Computed values

trigonal Sc2AlH2 (P-3m1, trigonal)
functional: r2SCAN
shear modulus: 48 GPa
tensile modulus: 120 GPa

stannite-type Cu2HgGeS4
functional: r2SCAN
shear modulus: 29 GPa
tensile modulus: 77 GPa